Formula  Method  DOS near EF (about ±0.2 eV) [states/eV per atom]  avg. Fermi velocity vF [10⁵ m/s]
2H-elemental silver  SCC-DFTB (tight binding)  0.354  10.75